Simulation summary

HISS run on O dangling bond (backed by one Si) with added H near the interface of SiO2 on Si(001) (model 4), in the amorphous SiO₂, 7.4 Å away from interface 1 (remark: one site in one model; a lower structure may be missing; the same calculation in HSE06 missed its lab check) finished: binding energy of H relative to a free H atom (positive if bound), charge state 0 before and after binding = 5.56 eV, binding energy Eb with respect to a free H atom (EF at the Si VBM, Eb > 0 if bound) = 5.56 eV, E_bind (isolated H atom reference, EF = EV + Eg/2 of Si, > 0 if bound) = 5.16 eV, binding energy Eb with respect to a free H atom (EF at the Si CBM, Eb > 0 if bound) = 4.46 eV
HISS run on Sn on Ga's site with added H near the interface of amorphous SiO2 on amorphous InGaZnO4 (model 2), 2.5 Å into the amorphous InGaZnO4 from interface 1 (remark: one site in one model; includes a wider rearrangement of the stack; not checked against measurements) finished: energy released on binding a free H atom, with the Fermi level at the valence-band maximum of amorphous InGaZnO₄ = 5.44 eV, H binding energy with EF at midgap of a-InGaZnO₄ (free-atom reference, positive = bound) = 3.66 eV, binding energy Eb referenced to an isolated H atom, positive for a bound state, for the Fermi level at the conduction band minimum of amorphous InGaZnO₄ = 1.88 eV
HISS run on an O vacancy with added H near the interface of amorphous Al2O3 on bixbyite In2O3(001), 0.1 Å into the amorphous Al2O3 from interface 1 (remark: one site in one model; a nearby site is lower; a lower state of another sort isn't counted; a lower structure may be missing; the passivant doesn't stay bonded at the defect; not checked against measurements) finished: binding energy of H relative to a free H atom (positive if bound), charge state +2 before and after binding = 2.84 eV, binding energy with respect to free atomic hydrogen (positive if bound) for EF at the valence band edge of bixbyite-type In₂O₃ = 5.99 eV, E_bind(H) (isolated-atom reference, exothermic positive, EF at midgap of bixbyite In₂O₃) = 4.21 eV
DFT-r2SCAN run on oxygen vacancy with incorporated hydrogen near the interface between amorphous Al₂O₃ and the amorphous In₃GaZn₂O₈ beneath it, in the amorphous In₃GaZn₂O₈, 2.6 Å away from interface 1 (remark: one site in one model; the passivant doesn't stay bonded at the defect; not checked against measurements) finished: binding energy of H relative to a free H atom (positive if bound), charge state +1 before and after binding = 3.27 eV